Pb2HfZrO6 in Imm2 by r2SCAN (remark: doubtful: the cell and its end members may not have kept one structure) -> energy relative to the composition-weighted average of PbZrO3 and PbHfO3 in their Amm2 forms 0.153 meV per atom